First-principles data

We ran r2SCAN on Au₅AgBa₆ (space group No. 71) and found that its N(E_F) including spin-orbit coupling is 0.81 per eV per atom. We ran r2SCAN on BiRh₂Y₂ (space group No. 127) and found that its N(E_F) including spin-orbit coupling is 0.58 per eV per atom. We ran r2SCAN on Co₄Zr₂HfAs₄ (space group No. 6) and found that its N(E_F) including spin-orbit coupling is 0.37 per eV per atom. We ran r2SCAN on RuCdRa₂O₆ (space group No. 225) and found that its N(E_F) including spin-orbit coupling is 0.50 per eV per atom.